Calculated properties

- BPSG (Si28B6P4O75 model, Si:B:P = 14:3:2), one He atom, at one cell's bottleneck, in a ring of 7 Si, 1 B, 3 P and 11 O atoms, centred 2.42 Å from the nearest atom of the undisturbed glass, closest contact He to O 2.48 Å: PBE0-D3(BJ) on r2SCAN+rVV10 geometries (remark: not checked against measurements; the glass is a bond-switching model) permeation energy barrier ΔE_perm (top of the easiest pathway through the glass, with the free gas as zero) 0.11 eV, activation energy for diffusion, from the most stable site to the top of the easiest path through the glass 0.17 eV